Computed values

Calculations on a surface Hf atom (bonded to 6 O, and to N of the adsorbate; 1.5 Å below the adsorbate-free surface's top heavy atom) beside intact adsorbed trimethyl(pyrrolidino)silane on hydroxylated monoclinic HfO2(-111), with 2.3 terminal OH and 2.3 bridging OH per nm² (coverage 0.76 per nm²) with r2SCAN ΔSCF on r2SCAN+rVV10 geometries (remark: its lab check passed, but had no case like this; its calibration, in a metal, may not carry over; less sure for a transition metal in a compound) yield a core-level Hf 4f7/2 binding energy (from the vacuum level of the adsorbate-free surface, calibrated to one measured line) of 21.54 eV.
Calculations on a Hf atom (bonded to 4 Br, and to 2 O of the surface) of intact adsorbed HfBr4 on (101)-oriented α-cristobalite SiO2 with a single-silanol surface concentration of 4.9 × 10¹⁴ cm⁻² (adsorbed at an areal density of 0.61/nm²) with r2SCAN ΔSCF on r2SCAN+rVV10 geometries (remark: its lab check passed, but had no case like this; its calibration, in a metal, may not carry over; less sure for a transition metal in a compound) yield a core-level Hf 4f7/2 binding energy (from the vacuum level of the adsorbate-free surface, calibrated to one measured line) of 23.12 eV.